Calculated properties

At the HISS + one-dimensional multiphonon theory with HSE06 coupling level, the C–H complex (C_O–H_i) in m-HfO2 (on the O site with 3 Hf neighbours at a mean 2.08 Å, net spin 1 μB at charge +2 and 0 μB at charge +1) (remark: it has rearranged away from the named sites; one charge is never the lowest (negative U); the host also self-traps holes; such values missed their lab check badly, and real capture can be far faster) shows a σp (direct multiphonon, 300 K, q = +1) of 1e-24 cm².